DFT results

| formula | symmetry | system | functional | density of states within about 0.4 eV of the Fermi energy [states/eV per atom] |
|---|---|---|---|---|
| AuYSi | P6_3mc | V_Au^0 center, 24-atom cell | r²SCAN | 0.367 |